DFT results

the aqueous cleavage of the Si-O bond of SiH2(OH)-OSiH3 (a cluster model of hydrogen silsesquioxane) by water (helped by H3PO4), 3 further explicit waters, etchant at 1 mol/L, associative path
functional: LC-ωPBE-D3(BJ)/SMD//B3LYP-D4
remark: this method missed its lab check; the change with temperature is unreliable
log10 of the per-bond transition state theory rate in s⁻¹ at 80 °C in 1 M etchant: 0.9
log10 of the per-bond transition state theory rate in s⁻¹ at 160 °C in 1 M etchant: 1.2

wet-etch step in which H3PO4 in water breaks the Si-N bond of the SiCN cluster model Si(CH3)2(NH2)-NHSiH3, 3 further explicit waters, etchant at 1 mol/L, associative path
functional: ωB97M-V/C-PCM//B3LYP-D4
remark: this method missed its lab check; the change with temperature is unreliable; ωB97M-V's Si-N barriers are far below those from measured etch rates
log10 of the per-bond transition state theory rate in s⁻¹ at 80 °C in 1 M etchant: 8.1
log10 of the per-bond transition state theory rate in s⁻¹ at 160 °C in 1 M etchant: 7.0

the aqueous cleavage of the Ge-H bond of GeH(GeH3)2-H (a cluster model of germanium) by HF, 4 further explicit waters, etchant at 1 mol/L, direct path with no adduct
functional: LC-ωPBE-D3(BJ)/SMD//B3LYP-D4
remark: this method missed its lab check; the change with temperature is unreliable; ωB97M-V's barriers for Ge and SiGe are far above those from measured etch rates
log10 of the per-bond transition state theory rate in s⁻¹ at 80 °C in 1 M etchant: -10.2

the aqueous cleavage of the Al-N bond of Al(OH)2(H2O)-NHAl(OH)2(H2O) (a cluster model of AlN) by HF2⁻, 3 further explicit waters, etchant at 1 mol/L, a path on which the metal first binds the new group
functional: PBE0-D3(BJ)/SMD//B3LYP-D4
remark: this method missed its lab check; the change with temperature is unreliable; the metal has fewer neighbors than in many solids, so may react far more easily than its film; the metal may hold too few waters; ωB97M-V's barriers on metals are below measured ones; forms with a further bridge, which can be much lower, were left out
log10 of the per-bond transition state theory rate in s⁻¹ at 80 °C in 1 M etchant: 6.2

H3PO4-assisted hydrolysis of the Si–N bond in the silicon nitride cluster model Si(NHSiH3)2(NH2)-NHSiH3 in aqueous solution, 3 further explicit waters, etchant at 1 mol/L, associative path
functional: ωB97M-V/C-PCM//B3LYP-D4
remark: this method missed its lab check; the change with temperature is unreliable; probably overstates the barrier, as another protonated group would leave first; another path, with a much lower barrier, may be taken instead; ωB97M-V's Si-N barriers are far below those from measured etch rates
log10 of the per-bond transition state theory rate in s⁻¹ at 80 °C in 1 M etchant: 4.6
log10 of the per-bond transition state theory rate in s⁻¹ at 160 °C in 1 M etchant: 3.9

the aqueous cleavage of the Si-N bond of Si(NHSiH3)(OH)2-NHSiH3 (a cluster model of silicon nitride) by HF, 3 further explicit waters, etchant at 1 mol/L, associative path
functional: LC-ωPBE-D3(BJ)/SMD//B3LYP-D4
remark: this method missed its lab check; the change with temperature is unreliable; another path, with a much lower barrier, may be taken instead; ωB97M-V's Si-N barriers are far below those from measured etch rates
log10 of the per-bond transition state theory rate in s⁻¹ at 80 °C in 1 M etchant: 3.4

the aqueous cleavage of the Si-O bond of SiH2(OH)-OSiH3 (a cluster model of hydrogen silsesquioxane) by OH⁻, 3 further explicit waters, etchant at 1 mol/L, associative path
functional: DLPNO-CCSD(T)/CBS//B3LYP-D4 plus ωB97M-V/SMD solvation
remark: this method missed its lab check; the change with temperature is unreliable
log10 of the per-bond transition state theory rate in s⁻¹ at 80 °C in 1 M etchant: 4.5

Ge–Ge bond oxidation in GeH2(GeH3)-GeH3 (a germanium cluster model) by Cl2 in aqueous solution, 3 further explicit waters, etchant at 1 mol/L, one-step oxidation
functional: ωB97M-V/C-PCM//B3LYP-D4
remark: this method missed its lab check; the change with temperature is unreliable; ωB97M-V's barriers for Ge and SiGe are far above those from measured etch rates
log10 of the per-bond transition state theory rate in s⁻¹ at 80 °C in 1 M etchant: -8.0

the aqueous cleavage of the Si-O bond of Si(C3H7)(OH)2-OSiH3 (a cluster model of a low-k film or a silane's monolayer) by water (helped by H3PO4), 3 further explicit waters, etchant at 1 mol/L, associative path
functional: PBE0-D3(BJ)/SMD//B3LYP-D4
remark: this method missed its lab check; the change with temperature is unreliable
log10 of the per-bond transition state theory rate in s⁻¹ at 80 °C in 1 M etchant: -2.4
log10 of the per-bond transition state theory rate in s⁻¹ at 160 °C in 1 M etchant: -1.5

wet-etch step in which HF in water breaks the Ge-Si bond of the SiGe cluster model GeH(SiH3)(OH)-SiH3, 3 further explicit waters, etchant at 1 mol/L, associative path
functional: PBE0-D3(BJ)/SMD//B3LYP-D4
remark: this method missed its lab check; the change with temperature is unreliable; ωB97M-V's barriers for Ge and SiGe are far above those from measured etch rates
log10 of the per-bond transition state theory rate in s⁻¹ at 80 °C in 1 M etchant: -11.4

rupture of the Si–Si bond in Si(OH)3-SiH3 (a cluster representing silicon) by hydrolysis in aqueous medium with H3PO4 as promoter, 3 further explicit waters, etchant at 1 mol/L, associative path
functional: r2SCAN-D4/SMD//B3LYP-D4
remark: this method missed its lab check; the change with temperature is unreliable
log10 of the per-bond transition state theory rate in s⁻¹ at 80 °C in 1 M etchant: -2.8
log10 of the per-bond transition state theory rate in s⁻¹ at 160 °C in 1 M etchant: -1.7

hydrolysis of the Ge-Ge bond in GeH2(GeH3)-GeH3 (a cluster model of germanium) in aqueous solution, 3 further explicit waters, in pure water, direct path with no adduct
functional: DLPNO-CCSD(T)/CBS//B3LYP-D4 plus ωB97M-V/SMD solvation
remark: this method missed its lab check; the change with temperature is unreliable; rough, as its top isn't a saddle; ωB97M-V's barriers for Ge and SiGe are far above those from measured etch rates
log10 k (Eyring, per bond, k in s⁻¹, 80 °C, pure water): -15.5
log10 k (Eyring, per bond, k in s⁻¹, 160 °C, pure water): -11.5

aqueous cleavage of the Si-O bond of Si(C2H5)(OH)2-OSiH3 (a cluster model of a low-k film or a silane's monolayer) by H3PO4, 3 further explicit waters, etchant at 1 mol/L, associative path
functional: ωB97M-V/C-PCM//B3LYP-D4
remark: this method missed its lab check; the change with temperature is unreliable
log10 of the per-bond transition state theory rate in s⁻¹ at 80 °C in 1 M etchant: -1.5
log10 of the per-bond transition state theory rate in s⁻¹ at 160 °C in 1 M etchant: -0.7

the aqueous cleavage of the Si-N bond of Si(NH2)3-N(SiH3)2 (a cluster model of silicon nitride) by acetic acid, 3 further explicit waters, etchant at 1 mol/L, associative path
functional: LC-ωPBE-D3(BJ)/SMD//B3LYP-D4
remark: this method missed its lab check; the change with temperature is unreliable; probably overstates the barrier, as another protonated group would leave first; ωB97M-V's Si-N barriers are far below those from measured etch rates
log10 of the per-bond transition state theory rate in s⁻¹ at 80 °C in 1 M etchant: -3.8

aqueous-phase scission of the silicon–oxygen bond in Si(OH)2F-OSiH3 (a molecular model for SiO2) by the NH2O⁻ ion, 3 further explicit waters, etchant at 1 mol/L, associative path
functional: PBE0-D3(BJ)/SMD//B3LYP-D4
remark: this method missed its lab check; the change with temperature is unreliable
log10 of the per-bond transition state theory rate in s⁻¹ at 80 °C in 1 M etchant: 2.4

Ge–Si bond oxidation by peracetic acid in water (GeH(GeH3)(SiH3)–SiH3 cluster model of SiGe), 3 further explicit waters, etchant at 1 mol/L, one-step oxidation
functional: ωB97M-V/C-PCM//B3LYP-D4
remark: this method missed its lab check; the change with temperature is unreliable; ωB97M-V's barriers for Ge and SiGe are far above those from measured etch rates
log10 of the per-bond transition state theory rate in s⁻¹ at 80 °C in 1 M etchant: -8.0

GeH(GeH3)2-GeH3 + HF reaction in water (Ge-Ge cleavage, Ge cluster model), 3 further explicit waters, etchant at 1 mol/L, direct path with no adduct
functional: LC-ωPBE-D3(BJ)/SMD//B3LYP-D4
remark: this method missed its lab check; the change with temperature is unreliable; ωB97M-V's barriers for Ge and SiGe are far above those from measured etch rates
log10 of the per-bond transition state theory rate in s⁻¹ at 80 °C in 1 M etchant: -14.7

aqueous Si–H hydrolysis on silicon with HF as promoter (cluster model: Si(SiH3)3-H), 3 further explicit waters, etchant at 1 mol/L, associative path
functional: DLPNO-CCSD(T)/CBS//B3LYP-D4 plus ωB97M-V/SMD solvation
remark: this method missed its lab check; the change with temperature is unreliable
log10 of the per-bond transition state theory rate in s⁻¹ at 80 °C in 1 M etchant: -12.3

Si(OH)3-OSiH3 + HF2⁻ + NH4⁺ reaction (aqueous, Si-O cleavage, SiO2 cluster model), 3 further explicit waters, etchant at 1 mol/L, its parts already together, associative path
functional: PBE0-D3(BJ)/SMD//B3LYP-D4
remark: this method missed its lab check; the change with temperature is unreliable
log10 of the pseudo-first-order Eyring rate constant per bond in s⁻¹ at 80 °C and 1 mol/L preassociated etchant: 3.5

the aqueous cleavage of the Si-N bond of Si(OH)3-NH2 (a cluster model of silicon nitride) by F⁻, 3 further explicit waters, etchant at 1 mol/L, associative path
functional: r2SCAN-D4/SMD//B3LYP-D4
remark: this method missed its lab check; the change with temperature is unreliable; ωB97M-V's Si-N barriers are far below those from measured etch rates
log10 of the per-bond transition state theory rate in s⁻¹ at 80 °C in 1 M etchant: 6.3

Ga–O bond scission in Ga(OH)2(H2O)–OSn(OH)3 (cluster model of In-, Ga-, Zn- or Sn-based oxides like IGZO or ITO) by HCl in water, 3 further explicit waters, etchant at 1 mol/L, its parts already together, a path on which the metal first binds the new group
functional: PBE0-D3(BJ)/SMD//B3LYP-D4
remark: this method missed its lab check; the change with temperature is unreliable; the vibrations don't confirm a saddle; the metal has fewer neighbors than in many solids, so may react far more easily than its film; the metal may hold too few waters; ωB97M-V's barriers on metals are below measured ones; forms with a further bridge, which can be much lower, were left out
log10 of the pseudo-first-order Eyring rate constant per bond in s⁻¹ at 80 °C and 1 mol/L preassociated etchant: 9.4

Y-O bond scission by aqueous OH⁻ in Y(OH)2(H2O)-OSi(OH)3 (a model cluster for Y silicate), 3 further explicit waters, etchant at 1 mol/L, hydrolysis
functional: LC-ωPBE-D3(BJ)/SMD//B3LYP-D4
remark: this method missed its lab check; the change with temperature is unreliable; the metal has fewer neighbors than in many solids, so may react far more easily than its film; the metal may hold too few waters; ωB97M-V's barriers on metals are below measured ones; forms with a further bridge, which can be much lower, were left out
log10 of the per-bond transition state theory rate in s⁻¹ at 80 °C in 1 M etchant: 7.8

water-induced Si–Sn bond scission in aqueous SiF3-SnH3 (a molecular model of SiGeSn), 3 further explicit waters, in pure water, associative path
functional: LC-ωPBE-D3(BJ)/SMD//B3LYP-D4
remark: this method missed its lab check; the change with temperature is unreliable
log10 k (Eyring, per bond, k in s⁻¹, 80 °C, pure water): 0.9
log10 k (Eyring, per bond, k in s⁻¹, 160 °C, pure water): 1.5

Si–Si bond breaking by HF attack on Si(OH)3-SiH3 in water (cluster model for Si), 3 further explicit waters, etchant at 1 mol/L, associative path
functional: DLPNO-CCSD(T)/CBS//B3LYP-D4 plus ωB97M-V/SMD solvation
remark: this method missed its lab check; the change with temperature is unreliable
log10 of the per-bond transition state theory rate in s⁻¹ at 80 °C in 1 M etchant: -0.8

aqueous cleavage of the Ge-H bond of GeH(GeH3)2-H (a cluster model of germanium) by acid hydrolysis with H3O⁺, 3 further explicit waters, etchant at 1 mol/L, direct path with no adduct
functional: ωB97M-V/C-PCM//B3LYP-D4
remark: this method missed its lab check; the change with temperature is unreliable; ωB97M-V's barriers for Ge and SiGe are far above those from measured etch rates
log10 of the per-bond transition state theory rate in s⁻¹ at 80 °C in 1 M etchant: -10.5
log10 of the per-bond transition state theory rate in s⁻¹ at 160 °C in 1 M etchant: -7.8

Ti-N bond breaking by aqueous HBr etchant on surface-oxidized Ti nitride (surface cluster model Ti(OH)3-NHTi(OH)3), 3 further explicit waters, etchant at 1 mol/L, its parts already together, a path on which the metal first binds the new group
functional: PBE0-D3(BJ)/SMD//B3LYP-D4
remark: this method missed its lab check; the change with temperature is unreliable; the metal has fewer neighbors than in many solids, so may react far more easily than its film; the metal may hold too few waters; ωB97M-V's barriers on metals are below measured ones; forms with a further bridge, which can be much lower, were left out
log10 of the pseudo-first-order Eyring rate constant per bond in s⁻¹ at 80 °C and 1 mol/L preassociated etchant: 7.5

aqueous cleavage of the Si-F bond of Si(OSiH3)3-F (a cluster model of fluorinated SiO2) by acid hydrolysis with H3O⁺, 3 further explicit waters, etchant at 1 mol/L, associative path
functional: PBE0-D3(BJ)/SMD//B3LYP-D4
remark: this method missed its lab check; the change with temperature is unreliable; probably too high, as the hydronium must stay beside the bond
log10 of the per-bond transition state theory rate in s⁻¹ at 80 °C in 1 M etchant: -5.1
log10 of the per-bond transition state theory rate in s⁻¹ at 160 °C in 1 M etchant: -3.8

the aqueous cleavage of the Si-Si bond of SiF3-SiH3 (a cluster model of silicon) by HF2⁻, 3 further explicit waters, etchant at 1 mol/L, associative path
functional: DLPNO-CCSD(T)/CBS//B3LYP-D4 plus ωB97M-V/SMD solvation
remark: this method missed its lab check; the change with temperature is unreliable
log10 of the per-bond transition state theory rate in s⁻¹ at 80 °C in 1 M etchant: 2.8

reaction in which HO2⁻ in water oxidizes the silicon–silicon bond of the Si model cluster SiH(SiH3)(OH)-SiH3, 3 further explicit waters, etchant at 1 mol/L, multistep oxidation
functional: PBE0-D3(BJ)/SMD//B3LYP-D4
remark: this method missed its lab check; the change with temperature is unreliable
log10 of the per-bond transition state theory rate in s⁻¹ at 80 °C in 1 M etchant: 7.0

Si–O bond-breaking reaction Si(OH)3-OGe(OH)3 + F⁻ in water (SiGe oxide cluster model), 3 further explicit waters, etchant at 1 mol/L, associative path
functional: PBE0-D3(BJ)/SMD//B3LYP-D4
remark: this method missed its lab check; the change with temperature is unreliable
log10 of the per-bond transition state theory rate in s⁻¹ at 80 °C in 1 M etchant: 3.5

aqueous cleavage of the Si-H bond of Si(SiH3)(PH2)(OH)-H (a cluster model of silicon with phosphorus) by HF, 3 further explicit waters, etchant at 1 mol/L, associative path
functional: ωB97M-V/C-PCM//B3LYP-D4
remark: this method missed its lab check; the change with temperature is unreliable
log10 of the per-bond transition state theory rate in s⁻¹ at 80 °C in 1 M etchant: 1.2

the aqueous cleavage of the Si-O bond of Si(OSiH3)(OH)F-OSiH3 (a cluster model of SiO2) by H3PO4, 3 further explicit waters, etchant at 1 mol/L, associative path
functional: PBE0-D3(BJ)/SMD//B3LYP-D4
remark: this method missed its lab check; the change with temperature is unreliable
log10 of the per-bond transition state theory rate in s⁻¹ at 80 °C in 1 M etchant: 3.0
log10 of the per-bond transition state theory rate in s⁻¹ at 160 °C in 1 M etchant: 2.8